First-principles data

crystal & space group & case & theory & remark & result \\
\hline
Cu$_{4}$MnS$_{7}$Si$_{2}$ & C2, monoclinic & - & TASK & doubtful & harmonic average of the effective mass of holes over crystal directions 0.874 m0 \\
BaBiLi & P6$_{3}$/mmc, hexagonal & - & WC & - & harmonic average of the effective mass of holes over crystal directions 0.114 m0; G$_{VRH}$ 23.71 GPa; Hill-averaged Young's modulus 56.49 GPa; single-crystal elastic constant C11 68.17 GPa; single-crystal elastic constant C12 11.87 GPa \\
ordered AgAlS$_{1.5}$Te$_{0.5}$ & C2, monoclinic & - & LDA & doubtful & harmonic average of the effective mass of holes over crystal directions 0.434 m0 \\
Ag$_{2}$F$_{8}$Mg & I422, tetragonal & - & PBEsol & doubtful & harmonic average of the effective mass of holes over crystal directions 2.256 m0 \\
CsHSe & P21/m & - & vdW-DF2 & - & harmonic average of the effective mass of holes over crystal directions 0.906 m0 \\
monoclinic cadmium metasilicate & - & -2% [010] uniaxial strain & HSE06 & doubtful & harmonic average of the effective mass of holes over crystal directions 6.651 m0 \\
C2As2F12N2Te4 & P21/c & at 0.5 GPa & MS0 & doubtful & harmonic average of the effective mass of holes over crystal directions 4.582 m0 \\
C$_{10}$H$_{10}$Br$_{2}$N$_{2}$ & P$\bar{1}$, triclinic & at 1 GPa & rVV10 & - & harmonic average of the effective mass of holes over crystal directions 2.801 m0 \\
lanthanum lutetium oxide & P3m1, trigonal & ε$_{biax}$ = +0.8% in the (11$\bar{2}$0) plane & vdW-DF-C09 & - & harmonic average of the effective mass of holes over crystal directions 1.078 m0 \\
Cd5Zn2S6Se & R3m & -3% uniaxial strain along [0001], other dimensions held & PBEsol & - & harmonic average of the effective mass of holes over crystal directions 0.301 m0; E(ε) − E(0) 8.012 meV/atom; uniaxial stress (+ tensile, − compressive) -3.324 GPa \\
α-nitrogen & Pa$\bar{3}$, cubic & -2.4% [110] uniaxial strain & HSE06+D3(BJ) & doubtful & harmonic average of the effective mass of holes over crystal directions 7.639 m0 \\
BeHgSi2As4 & I-4 & - & PBEsol & - & harmonic average of the effective mass of holes over crystal directions 0.160 m0 \\
scandium thiophosphate & P$\bar{1}$, triclinic & ε$_{biax}$ = -1.5% in the (001) plane & LDA & - & harmonic average of the effective mass of holes over crystal directions 1.171 m0 \\
ordered In$_{0.5}$Ga$_{0.25}$Al$_{0.25}$P & R3m, rhombohedral & - & r²SCAN & - & harmonic average of the effective mass of holes over crystal directions 0.254 m0 \\
C$_{32}$H$_{22}$Br$_{2}$O$_{2}$ & P$\bar{1}$, triclinic & at 2 GPa & HISS & doubtful & harmonic average of the effective mass of holes over crystal directions 0.992 m0 \\
C$_{5}$FeO$_{5}$ & C2/c, monoclinic & - & r2SCAN+rVV10 & doubtful & harmonic average of the effective mass of holes over crystal directions 6.016 m0 \\
O$_{8}$P$_{2}$Zn$_{3}$ & P$\bar{1}$, triclinic & -1.5% [010] uniaxial strain & r2SCAN+D4 & - & harmonic average of the effective mass of holes over crystal directions 1.690 m0; E(ε) − E(0) 0.588 meV/atom; uniaxial stress (+ tensile, − compressive) -1.157 GPa \\
cinnabar (HgS) & P3221 & at 0.5 GPa & LDA & - & harmonic average of the effective mass of holes over crystal directions 0.458 m0 \\
La2Te2S & R-3m & -3% biaxial strain in the (0001) plane & r2SCAN+D4 & - & harmonic average of the effective mass of holes over crystal directions 0.628 m0; E(ε) − E(0) 13.93 meV/atom; ⟨σ$_{∥}$⟩ (tension positive) -2.110 GPa \\
BiNa$_{2}$Tl & Pmmn, orthorhombic & - & PBEsol & doubtful: the gap is so narrow that the bands may be inverted & harmonic average of the effective mass of holes over crystal directions 0.280 m0 \\
Pb$_{7}$SSe$_{5}$Te & R3m, rhombohedral & - & r²SCAN & doubtful & harmonic average of the effective mass of holes over crystal directions 0.141 m0 \\
C2H6Se6 & P21/c & -1.5% uniaxial strain along [010], other dimensions held & rVV10 & - & harmonic average of the effective mass of holes over crystal directions 1.608 m0; E(ε) − E(0) 0.220 meV/atom; uniaxial stress (+ tensile, − compressive) -0.245 GPa \\
Li$_{2}$Nb$_{2}$O$_{7}$Pb & I4/mmm, tetragonal & - & TASK & - & harmonic average of the effective mass of holes over crystal directions 1.104 m0 \\
C$_{6}$H$_{14}$F$_{2}$N$_{2}$O$_{10}$Sn$_{2}$ & P$\bar{1}$, triclinic & - & HSE06 & doubtful & harmonic average of the effective mass of holes over crystal directions 2.515 m0 \\